| Crystal | Symmetry | Case | expt. | Theory | Remark | Result |
|---|---|---|---|---|---|---|
| hexagonal Ca₂IrGaC₆ | #187 | - | - | r2SCAN | - | heat of formation -0.30 eV/atom |
| Pt15Ag4Ge5 | P-1 | - | - | r2SCAN | - | computed band gap 0.00 eV |
| CaGeCl6 | P312 | - | - | vdW-DF-cx | - | magnetic moment 0.00 μ_B/atom |
| Be ZIF with F at position 2 and N at 4 and 5 | - | - | - | Our DFT code (PBE-D3) | - | zero-frequency dielectric constant 1.92; volumetric mass density 0.959 g cm⁻³; LCD 10.5 Å |
| cubic RbBF₄ | #215 | - | - | r2SCAN+U ΔSCF, scaled to measurement | - | estimated lowest Eu²⁺ 4f→5d absorption energy 3.61 eV |
| hexagonal Na₃WO₄I | #186 | - | - | r2SCAN | - | magnetic moment 0.00 μ_B/atom |
| TiC gate on 1.8 nm HfO₂ over a 0.7 nm SiO₂ interlayer (3 N incorporated in the O plane, 4 Hf in the contact plane, 2 N in the second plane) | - | - | - | PBEsol | - | work of separation per unit area 8.41 J/m² |
| tetragonal BaBr₂·2H₂O | #129 | - | - | r2SCAN | - | average volume per atom 17.2 Å³/atom |
| tetragonal LaIrZnSnSi | #129 | (001)-oriented surface | - | r2SCAN | - | γ_surf 1.22 J/m² |
| rhombohedral Al₂₃O₂₇N₅ | #160 | - | Al23O27N5 (γ-AlON, Fd-3m): density = 3.671 g/cm³ (ceramic) | r2SCAN | - | mass per unit volume 3.70 g cm⁻³; signed distance to the hull of all other phases (positive above) 54 meV per atom; atomisation energy per atom 6.28 eV/atom |
| NdSmNi4Si4 | P4/mmm | (001) surface | - | learned potential, on a structure that it relaxed and DFT didn't | - | MLIP adsorption energy E_ads of H at the MLIP-relaxed geometry -0.22 eV; MLIP adsorption energy E_ads of N at the MLIP-relaxed geometry -1.43 eV; E_ads(H) − E_ads(N) (MLIP relaxation and energies) 1.21 eV |
| Si: the Si(001) surface with 2 Ge and 3 H added, structure 1edea0 | - | - | - | Our DFT code (PBEsol) | - | E − E_initial 0.70 eV |
| Ca2BiVO6 | Cmc21 | - | - | r2SCAN | - | average volume per atom 14.7 Å³/atom |
| B2 ThAs | - | (211)-oriented surface | - | PBE | - | γ_surf 0.95 J/m² |
| CuAlP2S6 | P-3 | - | - | HSE06+D3 | - | average volume per atom 18.9 Å³/atom |
| tetragonal KTaN₂ | #122 | - | - | r2SCAN+rVV10 | - | heat of formation -1.13 eV/atom |
| CaThGe3 | Immm | (001) surface | - | r2SCAN | - | vacuum work function 2.08 eV |
| IrPtSi3 | P-3m1 | (10-10) surface | - | r2SCAN | - | γ_surf 1.22 J/m² |
| tetragonal ZnSiSb₂ | #122 | - | - | r2SCAN | - | mass per unit volume 5.10 g cm⁻³; signed distance to the hull of all other phases (positive above) 45 meV per atom; atomisation energy per atom 2.84 eV/atom |
| tetragonal Ta₇Mo₂Bi | #129 | (001)-oriented surface | - | r2SCAN+rVV10 | - | γ_surf 0.28 J/m² |
| Ti3SnN2 | P63/mmc | - | - | r2SCAN | - | Wulff shape elongation 1.18; flatness of the Wulff construction 1; relative area of the most exposed facet family in the Wulff construction 65 %; Wulff-averaged surface energy 1.40 J/m²; E_form (5 nm NP) -1.257 eV/atom; Wulff shape sphericity Ψ 0.92 |
| cubic LaEuAl₄ | #216 | - | - | r2SCAN | the magnetic order is undecided | magnetic moment 1.22 μ_B/atom |
| tetragonal ZnO | #136 | - | ZnO (P63mc): band gap = 3.2 eV (bulk); ZnO (phase not stated): density = 5.68 g/cm³ (single crystal, hexagonal, class 6mm) | HSE06 | - | computed smallest valence-to-conduction band separation at the same k-point 2.51 eV; mass per unit volume 5.41 g cm⁻³; signed distance to the hull of all other phases (positive above) 24 meV per atom |
| 1.38-µm-thick (GeSi)(Si) layer doped at 2 × 10¹⁵ cm⁻³ | - | - | - | VASP (mBJ) | - | breakdown voltage (BV) 43.6 V; electron drift velocity under breakdown conditions 0.813 10⁷ cm/s; E-field for a hole avalanche coefficient βp of 10⁴ cm⁻¹ 0.367 MV/cm |
| tetragonal LaCuBi₂ | #129 | (001)-oriented surface | - | learned potential, on a structure that it relaxed and DFT didn't | - | E_ads(H) from an ML potential on its own relaxed geometry without DFT relaxation 0.11 eV; CH₃ adsorption energy from a machine learning potential (structure relaxed with that potential, not DFT) 0.79 eV; adsorption energy difference (H minus CH₃) from a machine-learning interatomic potential at its own optimized geometry without DFT reoptimization -0.69 eV |
| BP grown in a hydrogen ambient (10^−3 bar, 1100 °C, anion share 0.5) with Be at a doping level of 10^19.4 cm⁻³ and given a post-growth anneal at 575 °C | - | - | - | Our DFT code (r2SCAN) | - | log₁₀ of the valence-band hole concentration in cm⁻³ 19.40; log10 of the compensating charge density in cm⁻³ 12.47; supersaturation of the dopant 0.139 eV |
| orthorhombic PbHgF₄ | #70 | - | - | r2SCAN | - | magnetic moment 0.00 μ_B/atom |
| monoclinic BaPr₃Ni₄ | #13 | spin-unpolarized | - | r2SCAN | - | average volume per atom 24.3 Å³/atom |
| orthorhombic PuMgNi | #63 | - | - | r2SCAN | - | heat of formation -0.14 eV/atom |
| tetragonal CsPt₂P₂ | #139 | - | - | r2SCAN+rVV10 | - | heat of formation -0.55 eV/atom |
| GaAs, doped with 10^17 cm⁻³ Zn, grown at 800 °C with anion share 0 | - | - | - | HSE (33% exact exchange) defect and phase energies with PBEsol corrections in mass action | - | decimal logarithm of the solubility in atoms per cubic centimetre 19.06; supersaturation of the dopant -0.821 eV |
| Zn-doped GaSb (10^19 cm⁻³) grown at 700 °C with an anion share of 0.5 | - | - | - | VASP (PBEsol) | in holes, at the solubility limit | log₁₀(doping limit/cm⁻³) 20.69 |